Calculated properties

- a bilayer of PtSSe (S-Pt-Se from the bottom) on SnS2 sliding from AbC AcB to AbC BaC stacking, sites lettered from the bottom, anions in capitals, strained to a common lattice: optB86b-vdW (remark: not checked against measurements) lattice parameter 3.646 Å, shift in the vacuum electrostatic potential step, Δ(V_above − V_below) -203.8 mV, switchable 2D polarization (half the absolute change in out-of-plane dipole moment per unit area) 0.902 pC/m
- bilayer of GaSe-type GaInS2 (S-In-Ga-S from the bottom) on GaSe-type GaInS2 (S-Ga-In-S from the bottom) sliding from AbbA BccB to AbbA CaaC stacking, stacking written from the bottom layer up, anion sites capitalized: optB86b-vdW (remark: not checked against measurements) in-plane lattice constant held at the single-layer value 3.724 Å, shift in the vacuum electrostatic potential step, Δ(V_above − V_below) 6.7 mV, switchable 2D polarization (half the absolute change in out-of-plane dipole moment per unit area) 0.030 pC/m, max. interlayer shear stress 297 MPa, monolayer 2D elastic constant C11 70.1 N/m, monolayer 2D elastic constant C12 18.3 N/m
- bilayer of H-MoSTe (Te-Mo-S from the bottom) on MoSe2 sliding from AbA BcB to AbA CaC stacking, stacking written from the bottom layer up, anion sites capitalized, lattice mismatch fully accommodated by strain: optB86b-vdW (remark: not checked against measurements) lattice parameter 3.314 Å, shift in the vacuum electrostatic potential step, Δ(V_above − V_below) 77.1 mV, switchable 2D polarization (half the absolute change in out-of-plane dipole moment per unit area) 0.341 pC/m
- bilayer of GaSe-type GaInS2 (S-Ga-In-S from the bottom) on GaSe sliding from AbbA BaaB to AbbA CbbC stacking, stacking written from the bottom layer up, anion sites capitalized, lattice mismatch fully accommodated by strain: DFT-LDA (remark: not checked against measurements) lattice parameter 3.684 Å, shift in the vacuum electrostatic potential step, Δ(V_above − V_below) 2.1 mV, switchable 2D polarization (half the absolute change in out-of-plane dipole moment per unit area) 0.009 pC/m, interlayer slip barrier out of AbbA CbbC stacking 16.18 meV per unit cell, sliding barrier per area (out of AbbA CbbC stacking) 1.377 meV/Å², activation energy for interlayer sliding from AbbA BaaB stacking 14.75 meV per unit cell
- CuInP2S6-type monolayer of AgScP2Se6, P↑, relaxed from a polar initial configuration: DFT (PBEsol) (remark: not checked against measurements; it has no polar well) lattice parameter 6.397 Å, thickness t between the top and bottom planes of atoms 3.51 Å, electrostatic potential step ΔV (upper minus lower vacuum) 0.000 V